{"compound": "Ba-Pt-Pd-Ga compound Ba2PtPdGa6", "space_group": "R-3m", "system": "Al at the Ga position, substituted fraction x = 1/18", "method": "r2SCAN", "DOS within ~0.4 eV of E_F [states/eV per atom]": 0.258}
{"compound": "CoSi", "space_group": "P21/c", "system": "(100) surface, 7.6 Å film", "method": "LDA", "calculated electronic band gap [eV]": 0.00}